First-principles data

According to HSEsol, the (010) surface of BaCaO2 in Pnma (7.3 Å film) has a calculated band gap of 2.63 eV.
According to HSE06 hybrid DFT, substitutional W on the Hf site in HfFe4Al in F-43m, No. 216 (substituted fraction x = 1/4) has a mean density of states in a window of roughly ±0.4 eV centred on E_F of 0.571 states/eV per atom, a spin polarization P close to the Fermi level of -31.29 %, a total spin moment per cell of 36.23 μ_B and a max. atomic spin moment m_s of 2.786 μ_B.
At the r2SCAN meta-GGA level, substitutional Ta on the Ti site in a sheet of TiS2 (titanium disulphide) (Ta doping level: 11.1%) shows a work function Φ of 5.65 eV.
According to HSE06 hybrid DFT, a neutral As-on-Ga antisite (site 5 of 6) in Ga6P2AsSb3 in P1 (24-atom cell) has a calculated largest spacing between adjacent energy levels near the Fermi level of 0.408 eV and a calculated E_gap (HOMO-LUMO) of 0.408 eV.
At the r2SCAN meta-GGA level, a neutral Ga monovacancy in Pt2CuGa in I4/mmm, No. 139 (32-atom host supercell) shows a mean outward displacement of first-shell atoms from the defect site of -0.035 Å and a maximum host-atom displacement of 0.109 Å.
At the DFT-LDA level, substitutional Mg on the Tl site in TlCl (thallium monochloride) in Fm-3m, No. 225 (substituted fraction x = 1/16) (remark: doubtful) shows a total spin moment per cell of 0.000 μ_B and a max. atomic spin moment m_s of 0.000 μ_B.
At the HSE06@PBE level, As4S3Te3 in Cm, No. 8 shows a calculated band gap of 0.76 eV.
At the HSE06 hybrid DFT level, a (010)-oriented CsOsNO3 surface in Pnma, No. 62 (film thickness 7.3 Å) shows a calculated band gap of 4.57 eV.
At the GAM level, a (10-10)-oriented SrPdIn surface in P-62m, No. 189 (film thickness 6.5 Å) (remark: doubtful: it includes the strain energy of another functional's geometry) shows a specific surface energy of 0.58 J/m².
According to OFR2, a neutral Al antisite on the Ga site (next to 4 As) in Ga2Al3PAs4 in Imm2, No. 44 (30-atom host supercell, chemical potentials taken from the elemental phases) (remark: doubtful: it includes the strain energy of another functional's geometry) has a formation energy of -0.32 eV.
According to HSE06 hybrid DFT, a neutral V vacancy in V2Mo2Al3 in R-3m (28-atom cell) has a mean density of states in a window of roughly ±0.4 eV centred on E_F of 0.384 states/eV per atom.
According to BEEF-vdW, a (11-20)-oriented surface of Mo2C (molybdenum hemicarbide) in R-3m, No. 166 (film thickness 10.4 Å) (remark: doubtful: it includes the strain energy of another functional's geometry) has a specific surface energy of 3.26 J/m².
At the r2SCAN meta-GGA level, Ga5AlAsSb5 in P3m1 shows an a-axis lattice constant of 4.279 Å and a unit cell dimension c of 21.17 Å.
At the TASK level, CaAuSb in P63mc shows a mean density of states in a window of roughly ±0.2 eV centred on E_F of 0.016 states/eV per atom.
According to DFT (PBEsol), a (100)-oriented ThZn4 surface in I4/mmm, No. 139 (film thickness 4.2 Å) (remark: doubtful) has a mean density of states in a window of roughly ±0.2 eV centred on E_F of 0.668 states/eV per atom.
According to r2SCAN meta-GGA, a neutral interstitial Xe atom in PtSnS in Pca21, No. 29 (24-atom host supercell) has a maximum host-atom displacement of 2.683 Å.